{"formula": "MgCd2Se3", "sg": "Cm", "case": "neutral Se vacancy (site 6 of 6), 24-atom cell, from the pure elements", "xc": "DFT-PBEsol", "remark": "doubtful: it relaxed to a cell whose proportions differ from the given one's by over 8%", "E_form [eV]": 2.88}
{"formula": "NbMo2Se6", "case": "neutral Se vacancy (next to 3 Mo) in a sheet, 27-atom cell, from the pure elements", "xc": "DFT-PBEsol", "E_form [eV]": 2.73}
{"formula": "Bi1 O6 Pb2 Sc1", "sg": "P21/c, monoclinic", "case": "v_Bi^{0}, 40-atom cell, chemical potentials of the pure elements", "xc": "DFT-HSE06", "remark": "doubtful: it includes the strain energy of another functional's geometry", "E_form [eV]": 5.86}
{"formula": "Mn1 P1 Pd1", "sg": "P31m, trigonal", "case": "v_P^{0} (3-fold site), 27-atom cell, chemical potentials of the pure elements", "xc": "BLYP", "remark": "doubtful: it includes the strain energy of another functional's geometry", "E_form [eV]": 1.30}
{"formula": "Al3 As3 In1 P1", "sg": "Pmm2, orthorhombic", "case": "P_In^{0}, 32-atom cell, chemical potentials of the pure elements", "xc": "r²SCAN+D3(BJ)", "remark": "doubtful: it includes the strain energy of another functional's geometry", "E_form [eV]": 2.60}
{"formula": "La3Co2In4", "sg": "P3", "case": "neutral La vacancy, 27-atom cell, from the pure elements", "xc": "DFT (LDA)", "remark": "doubtful: it includes the strain energy of another functional's geometry", "E_form [eV]": 3.00}
{"formula": "S3 Se5 Ta1 W3", "sg": "Cm, monoclinic", "case": "v_Se^{0} (site 1 of 5), 24-atom cell, chemical potentials of the pure elements", "xc": "PET-OMat-S (machine-learned potential)", "remark": "doubtful: it includes the strain energy of another functional's geometry", "E_form [eV]": 3.06}
{"formula": "BiSbTe2Se", "case": "neutral Te-on-Se antisite (next to 3 Sb) in a sheet, 20-atom cell, from the pure elements", "xc": "PBEsol+D3(BJ)", "remark": "doubtful: it includes the strain energy of another functional's geometry", "E_form [eV]": 0.17}
{"formula": "Ta2CuAl5", "sg": "P4/mmm", "case": "neutral Cu vacancy, 32-atom cell, from the pure elements", "xc": "DFT-HSE06", "remark": "doubtful: it includes the strain energy of another functional's geometry", "E_form [eV]": 1.61}
{"formula": "NbOsSb", "sg": "F-43m", "case": "neutral Os-on-Sb antisite, 24-atom cell, from the pure elements", "xc": "DFT-HSE06", "remark": "doubtful: it includes the strain energy of another functional's geometry", "E_form [eV]": 4.47}
{"formula": "Au3 Cu5 Sn8", "sg": "P-3m1, trigonal", "case": "Cu_Au^{0} (site 1 of 2), 48-atom cell, chemical potentials of the pure elements", "xc": "DFT (LDA)", "remark": "doubtful: it includes the strain energy of another functional's geometry", "E_form [eV]": 0.64}
{"formula": "Ir1 Pt1 Zr4", "sg": "P4/mcc, tetragonal", "case": "Pt_i^{0}, 24-atom cell, chemical potentials of the pure elements", "xc": "optPBE-vdW", "remark": "doubtful: it includes the strain energy of another functional's geometry", "E_form [eV]": 0.76}
{"formula": "TaWN", "sg": "P3m1", "case": "neutral N interstitial, 27-atom cell, from the pure elements", "xc": "DFT-r2SCAN", "remark": "doubtful", "E_form [eV]": -0.55}
{"formula": "Mn5 Ni6 Pt1", "sg": "Pmmm, orthorhombic", "case": "O_i^{0}, 24-atom cell, chemical potentials of the pure elements", "xc": "BEEF-vdW", "remark": "doubtful: it includes the strain energy of another functional's geometry", "E_form [eV]": 0.05}
{"formula": "Mo1 Se2 Te4 W2", "sg": "P-6m2, hexagonal", "case": "Se_Mo^{0}, 36-atom cell, chemical potentials of the pure elements", "xc": "DFT-HSE06", "remark": "doubtful: it includes the strain energy of another functional's geometry", "E_form [eV]": 4.61}
{"formula": "Al4 Ca2 Ga3 In1", "sg": "P-4m2, tetragonal", "case": "v_Ga^{0} (4-fold site), 40-atom cell, chemical potentials of the pure elements", "xc": "DFT-r2SCAN", "E_form [eV]": 0.73}